First-principles data

Crystal; Case; Method; Remark; Result
β-Si3N4(0001) with 6.0 OH and 6.0 NH per nm²; "surface O atom (bonded to Si, and to Hf of the adsorbate; accepting an H bond from N; 0.1 Å above the adsorbate-free surface's top heavy atom) beside reacted Hf(NMe2)4 (turned into C8H25HfN4 (with H from the slab, on O)), coverage 0.67 per nm²"; r²SCAN on r²SCAN+rVV10 geometries; "the surface is metastable, as it has a lower form; other products may be lower"; "ground-state Bader charge of O -1.55 e; Bader charge of O with the core hole (hole charge included) -0.89 e"
amorphous InGaZnO4; "O atom (bonded to 1 In, 1 Ga and 1 Zn; 3.43 Å from the defect) at an O vacancy (charge 0; the missing O was bonded to 3 In; nearest metals In at 1.7 Å, In at 1.8 Å, In at 2.1 Å, Zn at 3.1 Å and In at 3.2 Å)"; LAK on r²SCAN geometries; "such values missed their lab check; a learned potential made the glass"; ¹⁷O quadrupolar coupling constant C_Q 4.44 MHz
adsorbate-free Cu(100) surface; ordered monolayer of the thiol C12H10S (R-SH → RS* + ½ H2, R = biphenyl-4-yl), Γ = 5.26 molecules nm⁻², 2/cell; rev-vdW-DF2; "this kind of calculation missed its lab check; without the metal adatoms that real thiolates bind; such tilts were far too large"; average chain tilt angle with respect to the surface normal 6 °
gaseous triisopropoxooxovanadium (VO(OiPr)3); V atom (bonded to 4 O), isolated molecule; RPBE ΔSCF on r²SCAN+rVV10 geometries; "its lab check passed, but lacked some of these elements; its calibration, in a metal, may not carry over; less sure for a transition metal in a compound"; V 2p3/2 photoelectron peak position on a vacuum-referenced binding-energy scale calibrated with one experimental line 521.90 eV
an isolated pair of neutral Ne and Ca atoms; lowest electronic state found, head-on collision, by centre-of-mass energy; scalar-relativistic PBE0; not checked against measurements; "minimum internuclear distance at a collision energy of 1000 eV 0.3901 Å; minimum internuclear distance at a collision energy of 3000 eV 0.2375 Å"
hydrogenated a-SiCN containing 39 atom % H (Si36N22C28H54 supercell); reaction Si-CH3 + HCl → Si-Cl + CH4 of one molecule with one Si-CH3 bond, one representative site, d(Si–C) = 1.86 Å, attacked Si bound to 2 N + 2 C, leaving C to 3 H + 1 Si, ∠Si–C–X = 110°, 110°, 113°; r²SCAN on r²SCAN+rVV10 geometries; "the same calculation in r2SCAN+rVV10 missed its lab check on reaction energies; the glass is a bond-switching model"; reaction energy ΔE (from the isolated molecule and bare glass, byproduct released as gas, negative if favorable) -1.31 eV
(001) silicon with ZrO2 over an interlayer of SiO2; "O atom (bonded to 2 Si at 1.64 Å with an angle of 164°; 2.4 Å into the amorphous SiO2 from the Si/SiO2 interface at the channel's upper face) in a stack"; hybrid DFT (HSE06); one small model of the interface; IAO-derived net atomic charge q(O) in the ground state -0.91 e
Ti(CH3)(ads) → Ti(CH2)(ads) + H(ads) on TiSi(210) (Si termination, b < c < a setting); -; RPBE//rev-vdW-DF2; -; energy barrier for the surface reaction from the adsorbed initial state 1.08 eV
gas-phase bond fission of SiH3O yielding Si(O)H2 + H; parent molecule: siloxy radical; PBE0-D3(BJ)//ωB97X-D3(BJ); not checked against measurements; bond dissociation energy at 0 K 1.36 eV
elementary step CH3C(CH2)CH3* → CH3C(CH2)CH2* + H* at the N/Ti-terminated (100) surface of TiN; -; harmonic transition-state theory on optB88-vdW//rev-vdW-DF2; the same calculation in rev-vdW-DF2 missed its lab check on barriers; "log₁₀ of the forward rate constant k_f (s⁻¹) at 200 °C 0.2; log₁₀ of the forward rate constant k_f (s⁻¹) at 300 °C 2.2; log₁₀ of the forward rate constant k_f (s⁻¹) at 400 °C 3.7; log10 of the backward rate constant in site⁻¹ s⁻¹ at 300 °C and unit coverages 5.1; log10 of the probability of reaction per surface impingement from the gas at 300 °C -7.9"
symmetric Σ5 [001] tilt grain boundary on the (310) plane of CsCl-type RuAl containing Co in place of Ru; segregant areal density 1.18 nm^-2; RPBE; "not checked against measurements; the functionals disagree on the sign"; E_seg at the most stable site vs. the same site type in bulk RuAl (negative if bound) 0.14 eV
clean Ge(001)-2×1; "reaction GeH2(g) → GeH2* (addition to dangling bonds; the Ge atom bridges the two sites) at neighbouring atoms of two dimers in one row (bare Ge and bare Ge), 2.56 nm² cell"; RPBE//r²SCAN+rVV10; not checked against measurements; reaction energy with the separated reactants as the zero of energy, to the product -1.75 eV